compound	space group	case	theory	remark	result	measured
WMoS2Se2	P-6m2	+1.5% biaxial strain in the (0001) plane	PET-OMat-S+D3(BJ) (machine-learned potential)	-	volume per atom 19 Å3/atom	-
ordered GaSe0.75S0.25	P3m1, trigonal	-	PBE+D3(BJ)	-	cell length a 3.726 Å; c lattice constant 31.52 Å; crystal density 4.800 g/cm3; mean nearest-neighbour distance 2.436 Å	-
HfVO4	R-3m, rhombohedral	-	SevenNet-0 (machine-learned potential)	without LO-TO splitting	highest-frequency Γ mode without LO–TO splitting 606 1/cm	-
GaAlAsP	Pm	-3% uniaxial strain along [010]	PET-MAD-S 1.6 (machine-learned potential)	-	volume per atom 21 Å3/atom	-
CaMg4Y	P-6m2, hexagonal	+1.6% biaxial strain in the (0001) plane, other dimensions held	r2SCAN	-	DOS near EF (about ±0.4 eV) 0.727 states/eV per atom	-
TiSnSe4	-	sheet, +1% biaxial strain in its plane	rSCAN	doubtful	DOS near EF (about ±0.2 eV) 0.182 states/eV per atom	-
ordered SnS1.75Te0.25	R3m, rhombohedral	-	PBEsol	-	volume per atom 24 Å3/atom	-
Fe3Li3Se4	Cm, monoclinic	-	PBEsol	-	shortest Fe nearest-neighbour distance 2.365 Å; longest Fe–neighbour distance in the first coordination sphere 2.421 Å	-
AgIn2	I4/mmm, tetragonal	at 2 GPa	WC	-	calculated band gap 0.0 eV	AgIn2 (C16, I4/mcm) at ambient pressure: band gap 0 eV (a metal, no gap)
GaScO3	Cm, monoclinic	-	PBE	-	calculated minimum vertical band gap 2.921 eV	-
titanium disulphide	P-3m1, trigonal	+2% biaxial strain in the (0001) plane	PBE+D3(BJ)	doubtful	DOS near EF (about ±0.2 eV) 0.150 states/eV per atom	-
MnSiCO	Cm, monoclinic	-0.75% biaxial strain in the (001) plane	PBE	-	longest O–neighbour distance in the first coordination sphere 1.766 Å; perpendicular strain ε⊥ along the (001) normal 0.343 %	-
Au5Ga	R32	-1% biaxial strain in the (11-20) plane	PBEsol	-	perpendicular strain ε⊥ along the (11-20) normal 1.814 %	-
ordered K0.5Li0.5NbO3	R3, rhombohedral	-	PBE	doubtful: it includes the strain energy of another functional's geometry	formation energy from the elements -2.5 eV atom⁻¹	-
2H-carborundum	P63mc, hexagonal	started as wurtzite	PBE	-	total energy with respect to the Cm structure -624.1 meV atom⁻¹	-
WTi4C5	R-3m, rhombohedral	-0.75% biaxial strain in the (0001) plane	PBEsol	-	perpendicular strain ε⊥ along the (0001) normal 0.467 %	-
NbVGa6	C2/m, monoclinic	+4.5% shear strain between [100] and [010]	LDA	-	mean nearest-neighbour distance 2.572 Å; shortest Ga nearest-neighbour distance 2.542 Å; longest Ga–neighbour distance in the first coordination sphere 2.886 Å	-
ordered Na0.5K1.5S	Fd-3m, cubic	-	PBE	doubtful: it includes the strain energy of another functional's geometry	formation energy from the elements -1.0 eV atom⁻¹	-
Hf3CrN4	Pm-3m, cubic	on the lattice of Hf3TiN4	PBE	-	mean nearest-neighbour distance 2.243 Å; ⟨d⟩ from the Cr site to its 6 NNs 2.243 Å	-
ordered Ba0.5Sr0.5TiO3	Pmm2, orthorhombic	+1.5% uniaxial strain along [100]	PBEsol	-	cell length a 3.992 Å; cell parameter along the b axis 7.837 Å; c lattice constant 3.956 Å; crystal density 5.591 g/cm3; mean nearest-neighbour distance 2.086 Å; shortest Ba nearest-neighbour distance 2.778 Å	-
PdPtNi2O4	C2/m, monoclinic	-	PBEsol	-	calculated band gap 0.0 eV	-
ScInO3	R32, rhombohedral	-4.5% biaxial strain in the (0001) plane	PBE	-	cell length a 5.205 Å; c lattice constant 15.29 Å; crystal density 5.769 g/cm3; mean nearest-neighbour distance 2.071 Å; shortest O nearest-neighbour distance 2.047 Å; longest O–neighbour distance in the first coordination sphere 2.259 Å	-
TaTiN	P4/nmm, tetragonal	+1% biaxial strain in the (100) plane, other dimensions held	PBEsol	-	DOS near EF (about ±0.2 eV) 1.008 states/eV per atom	-
ZrCd3	Pm-3m, cubic	-	PBEsol	-	elastic stiffness coefficient c44 58.82 GPa; Poisson's ratio (Voigt–Reuss–Hill average) 0.324; polycrystalline longitudinal sound velocity 4.013 km s⁻¹; transverse elastic wave velocity in the polycrystal 2.050 km s⁻¹; ΘD (elastic) 249.9 K	-